Calculated properties

At the DFT-LDA level, SrAs2Se3S (P1) (P1 site ordering, fraction of unlike pairs = 59%) (remark: doubtful: it includes the strain energy of another functional's geometry) shows an energy relative to the P1 order with 54% unlike pairs of 17.13 meV/atom.